Computed values

compound & space group & case & functional & result \\
\hline
NbO$_8$Zr$_3$ & I4/mmm & pressurized to 1.5 GPa & DFT-PBEsol & density of states within about 0.4 eV of the Fermi level 0.331 states/eV per atom \\
CoNiSi$_8$V$_2$ & R3m & (0001) plane strained biaxially by +1% & DFT-PBE & density of states within about 0.4 eV of the Fermi level 0.469 states/eV per atom; energy relative to the unstrained cell 2.644 meV/atom; mean in-plane stress, positive in tension 2.921 GPa \\